reaction (CH3)2NNH2* → N(CH3)2* + NH2* on Ir(111) precovered with 1.9 (MeCp) per nm², surface cell area 1.61 nm²
functional: RPBE//rev-vdW-DF2
forward activation barrier from the adsorbed reactant: 0.61 eV

amorphous InGaZnO_x (In/Ga/Zn molar ratio 3/2/1), O atom (bonded to 1 In and 2 Ga; 1.93 Å from the defect) at interstitial H (charge +1; as a hydroxyl; nearest metals Ga at 2.4 Å, In at 2.6 Å, Ga at 2.7 Å, Ga at 2.7 Å and In at 3.2 Å)
functional: r2SCAN
remark: such values missed their lab check; a learned potential made the glass
¹⁷O QCC (C_Q): 5.54 MHz
electric-field-gradient (EFG) asymmetry η: 0.21